When Li on Al's site next to interstitial H in wurtzite AlN in P63mc (charge +1, spin 1, about Cs symmetry, nucleus: N with 4 Al at 1.87 to 1.90 Å, 2.91 Å from the atom with the most spin, mean of 2 alike) is calculated with r2SCAN on HSE06 geometries (remark: the ground state is unsure), the ¹⁴N nuclear quadrupole coupling constant is 0.30 MHz and the Voronoi spin population of the atom is 0.058 electrons.